Computed values

1. silicon (Si) [Fd-3m], Si-site Pb impurity at the 30-degree Shockley partial dislocation, Burgers vector 1/6⟨112⟩, line along ⟨110⟩, glide plane (111), core structure: glide set, with its core atoms paired along the line, one defect per 15.4 Å of line: dielectric-dependent r2SCAN hybrid on r2SCAN geometries (remark: the same calculation in r2SCAN missed its lab check) defect–dislocation binding energy for q = 0, positive for attraction 0.42 eV